At the HSE06 on r2SCAN geometries level, an H atom (of a hydroxyl; nearest O at 0.971 and 2.17 Å; its O has Zn at 1.99 Å (which has 4 O), In at 2.16 Å (6 O), In at 2.51 Å (6 O)) at interstitial H (charge +1; as a hydroxyl; nearest metals Zn at 2.3 Å, In at 2.5 Å, Zn at 2.6 Å, In at 2.6 Å and In at 2.8 Å) in a-In–Ga–Zn–O with cation ratio In:Ga:Zn = 2:2:1 (remark: such values missed their lab check, which had only other elements; a learned potential made the glass) shows a nuclear quadrupole coupling constant C_Q of ²H of 0.280 MHz and an asymmetry parameter η of the electric field gradient tensor of 0.06. According to LAK on r2SCAN geometries, an H atom (neighbours Zn at 1.58 Å (which has 3 O), Ga at 1.99 Å (4 O); nearest O at 2.45 and 2.46 Å) at an O vacancy holding one H (charge -1; as H on metal; the missing O was bonded to 1 Ga and 3 Zn; nearest metals Zn at 2.0 Å, Ga at 2.0 Å, In at 2.1 Å, Zn at 2.8 Å and Ga at 2.9 Å) in amorphous InGaZnO4 generated with a cooling rate of 3 K/ps (remark: such values missed their lab check, which had only other elements; a learned potential made the glass; metals trap two of the electrons, and in HSE06 such forms are almost never as stable as charge +1) has a nuclear quadrupole coupling constant C_Q of ²H of 0.058 MHz and an asymmetry parameter η of the electric field gradient tensor of 0.41. At the LAK on r2SCAN geometries level, an H atom (of a hydroxyl; nearest O at 1.006 and 1.70 Å; its O has Ga at 1.97 Å (which has 4 O), In at 2.32 Å (4 O), In at 2.41 Å (6 O)) at interstitial H (charge -1; as a hydroxyl; nearest metals Ga at 2.4 Å, In at 2.4 Å, Ga at 2.4 Å, In at 2.7 Å and Ga at 2.7 Å) in amorphous In-Ga oxide (In:Ga = 2:1) (remark: such values missed their lab check, which had only other elements; a learned potential made the glass; the structure isn't a minimum in HSE06; metals trap two of the electrons, and in HSE06 such forms are almost never as stable as charge +1) shows a nuclear quadrupole coupling constant C_Q of ²H of 0.177 MHz and an asymmetry parameter η of the electric field gradient tensor of 0.08. According to DFT-r2SCAN, an H atom (of a hydroxyl; nearest O at 0.970 and 2.24 Å; its O has Ga at 1.94 Å (which has 4 O), Zn at 2.06 Å (4 O), In at 2.57 Å (6 O)) at interstitial H (charge -1; as a hydroxyl; nearest metals Ga at 2.5 Å, Zn at 2.7 Å, In at 2.8 Å, Ga at 3.4 Å and Zn at 3.6 Å) in a-In–Ga–Zn–O with cation ratio In:Ga:Zn = 1:1:4 (remark: such values missed their lab check, which had only other elements; a learned potential made the glass; metals trap two of the electrons, and in HSE06 such forms are almost never as stable as charge +1; includes a lasting rearrangement of the glass) has a nuclear quadrupole coupling constant C_Q of ²H of 0.286 MHz and an asymmetry parameter η of the electric field gradient tensor of 0.02. According to LAK on r2SCAN geometries, an H atom (neighbours Zn at 1.61 Å (which has 3 O), Zn at 1.80 Å (4 O); nearest O at 2.76 and 2.91 Å) at an O vacancy holding one H (charge -1; as H on metal; the missing O was bonded to 1 In and 2 Zn; nearest metals Zn at 1.9 Å, Zn at 2.2 Å, In at 2.4 Å, In at 2.8 Å and Zn at 3.1 Å) in a-In–Ga–Zn–O with cation ratio In:Ga:Zn = 2:1:3 (remark: such values missed their lab check, which had only other elements; a learned potential made the glass; it may ionize in a larger cell; metals trap two of the electrons, and in HSE06 such forms are almost never as stable as charge +1) has a nuclear quadrupole coupling constant C_Q of ²H of 0.061 MHz and an asymmetry parameter η of the electric field gradient tensor of 0.44. According to LAK on r2SCAN geometries, an H atom (neighbours Zn at 1.64 Å (which has 3 O), In at 1.84 Å (5 O); nearest O at 2.56 and 2.62 Å; H at 2.17 Å) at an O vacancy holding two H (charge 0; as two H on metals; the missing O was bonded to 2 In and 2 Zn; nearest metals Zn at 1.9 Å, Zn at 2.3 Å, In at 2.4 Å, In at 2.6 Å and Zn at 2.7 Å) in amorphous indium-zinc oxide (1:3 In:Zn) (remark: such values missed their lab check, which had only other elements; a learned potential made the glass; includes a lasting rearrangement of the glass) has a nuclear quadrupole coupling constant C_Q of ²H of 0.078 MHz and an asymmetry parameter η of the electric field gradient tensor of 0.23. According to LAK on r2SCAN geometries, an H atom (neighbours Zn at 1.75 Å (which has 3 O), Zn at 1.80 Å (4 O); nearest O at 2.55 and 2.75 Å) at interstitial H (charge -1; as H on metal; nearest metals Zn at 1.7 Å, Zn at 1.8 Å, Zn at 2.7 Å, Zn at 3.1 Å and Zn at 3.2 Å) in a-In–Ga–Zn–O with cation ratio In:Ga:Zn = 5:1:6 (remark: such values missed their lab check, which had only other elements; a learned potential made the glass; usually not the lowest form at this charge; the sign means little, as η is near 1) has a nuclear quadrupole coupling constant C_Q of ²H of -0.032 MHz and an asymmetry parameter η of the electric field gradient tensor of 0.95. According to DFT-r2SCAN, an H atom (neighbours Ga at 1.60 Å (which has 3 O), In at 2.14 Å (5 O); nearest O at 2.54 and 2.58 Å) at interstitial H (charge -1; as H on metal; nearest metals Ga at 1.6 Å, In at 2.1 Å, Ga at 2.9 Å, Ga at 3.3 Å and Ga at 3.7 Å) in amorphous In-Ga-Zn oxide (In:Ga:Zn = 2:1:1) (remark: such values missed their lab check, which had only other elements; a learned potential made the glass; usually not the lowest form at this charge; includes a lasting rearrangement of the glass) has a nuclear quadrupole coupling constant C_Q of ²H of 0.065 MHz and an asymmetry parameter η of the electric field gradient tensor of 0.29. At the LAK on r2SCAN geometries level, an H atom (neighbours In at 1.75 Å (which has 5 O), In at 2.26 Å (5 O); nearest O at 2.33 and 2.45 Å) at interstitial H (charge -1; as H on metal; nearest metals In at 1.8 Å, In at 2.3 Å, In at 2.5 Å, In at 2.5 Å and In at 3.2 Å) in amorphous form of In2O3 (remark: such values missed their lab check, which had only other elements; a learned potential made the glass; usually not the lowest form at this charge) shows a nuclear quadrupole coupling constant C_Q of ²H of 0.063 MHz and an asymmetry parameter η of the electric field gradient tensor of 0.02. According to LAK on r2SCAN geometries, an H atom (neighbours Zn at 1.62 Å (which has 3 O), Ga at 1.87 Å (5 O); nearest O at 2.42 and 2.45 Å) at interstitial H (charge -1; as H on metal; nearest metals Zn at 1.6 Å, Ga at 1.9 Å, Zn at 2.3 Å, Ga at 2.8 Å and Ga at 3.0 Å) in amorphous In-Ga-Zn oxide (In:Ga:Zn = 2:3:1) (remark: such values missed their lab check, which had only other elements; a learned potential made the glass; usually not the lowest form at this charge) has a nuclear quadrupole coupling constant C_Q of ²H of 0.053 MHz and an asymmetry parameter η of the electric field gradient tensor of 0.59. At the LAK on r2SCAN geometries level, an H atom (neighbours Zn at 1.63 Å (which has 3 O), In at 1.92 Å (5 O), In at 2.40 Å (5 O); nearest O at 2.30 and 2.65 Å) at interstitial H (charge -1; as H on metal; nearest metals Zn at 1.6 Å, In at 1.9 Å, In at 2.4 Å, In at 3.1 Å and In at 3.2 Å) in a-In–Ga–Zn–O with cation ratio In:Ga:Zn = 4:2:3 (remark: such values missed their lab check, which had only other elements; a learned potential made the glass; usually not the lowest form at this charge; includes a lasting rearrangement of the glass) shows a nuclear quadrupole coupling constant C_Q of ²H of 0.076 MHz and an asymmetry parameter η of the electric field gradient tensor of 0.30. At the DFT-r2SCAN level, an H atom (neighbours Ga at 1.60 Å (which has 3 O), Zn at 1.91 Å (3 O); nearest O at 2.45 and 2.60 Å) at interstitial H (charge -1; as H on metal; nearest metals Ga at 1.6 Å, Zn at 1.9 Å, Zn at 2.6 Å, Ga at 2.7 Å and Ga at 3.1 Å) in amorphous In-Ga-Zn oxide (In:Ga:Zn = 1:3:6) (remark: such values missed their lab check, which had only other elements; a learned potential made the glass; usually not the lowest form at this charge) shows a nuclear quadrupole coupling constant C_Q of ²H of 0.074 MHz and an asymmetry parameter η of the electric field gradient tensor of 0.05. At the HSE06 on r2SCAN geometries level, an H atom (neighbours Zn at 1.67 Å (which has 3 O), In at 1.95 Å (5 O); nearest O at 2.77 and 2.81 Å) at an O vacancy holding one H (charge +1; as H on metal; the missing O was bonded to 2 In and 2 Zn; nearest metals Zn at 1.9 Å, In at 2.1 Å, In at 2.9 Å, Zn at 3.1 Å and Ga at 3.1 Å) in a-In–Ga–Zn–O with cation ratio In:Ga:Zn = 3:1:2 (remark: such values missed their lab check, which had only other elements; a learned potential made the glass) shows a nuclear quadrupole coupling constant C_Q of ²H of 0.059 MHz and an asymmetry parameter η of the electric field gradient tensor of 0.35. At the LAK on r2SCAN geometries level, an H atom (neighbours Zn at 1.65 Å (which has 3 O), In at 1.94 Å (5 O); nearest O at 2.43 and 2.53 Å) at interstitial H (charge -1; as H on metal; nearest metals Zn at 1.6 Å, In at 1.9 Å, Zn at 2.4 Å, Zn at 2.7 Å and In at 2.8 Å) in amorphous indium-zinc oxide (1:1 In:Zn) (remark: such values missed their lab check, which had only other elements; a learned potential made the glass; usually not the lowest form at this charge) shows a nuclear quadrupole coupling constant C_Q of ²H of 0.049 MHz and an asymmetry parameter η of the electric field gradient tensor of 0.54. At the LAK on r2SCAN geometries level, an H atom (of a hydroxyl; nearest O at 0.979 and 1.99 Å; its O has Ga at 1.93 Å (which has 4 O), Zn at 2.12 Å (4 O), Zn at 2.37 Å (3 O)) at interstitial H (charge -1; as a hydroxyl; nearest metals Zn at 2.3 Å, Zn at 2.4 Å, Ga at 2.5 Å, Zn at 2.5 Å and Zn at 2.6 Å) in amorphous gallium-zinc oxide (1:5 Ga:Zn) (remark: such values missed their lab check, which had only other elements; a learned potential made the glass; it may ionize in a larger cell; metals trap two of the electrons, and in HSE06 such forms are almost never as stable as charge +1; includes a lasting rearrangement of the glass) shows a nuclear quadrupole coupling constant C_Q of ²H of 0.249 MHz and an asymmetry parameter η of the electric field gradient tensor of 0.03. At the LAK on r2SCAN geometries level, an H atom (of a hydroxyl; nearest O at 0.997 and 1.62 Å; its O has Ga at 1.84 Å (which has 4 O), In at 2.17 Å (6 O)) at interstitial H (charge +1; as a hydroxyl; nearest metals Zn at 2.4 Å, Ga at 2.4 Å, In at 2.7 Å, Zn at 3.1 Å and In at 3.1 Å) in a-In–Ga–Zn–O with cation ratio In:Ga:Zn = 1:3:2 (remark: such values missed their lab check, which had only other elements; a learned potential made the glass) shows a nuclear quadrupole coupling constant C_Q of ²H of 0.194 MHz and an asymmetry parameter η of the electric field gradient tensor of 0.05.